AlSc2Te (Cmcm) / r²SCAN / calculated density: 4.37 g/cm3 / energy relative to the most stable decomposition products: 27 meV atom⁻¹ / cohesive energy Ec: 4.36 eV/atom / N(EF): 0.67 per eV per atom
ScSe2 (P-3m1), (0001)-oriented surface / r2SCAN+D4 / E_vac − EF: 6.58 eV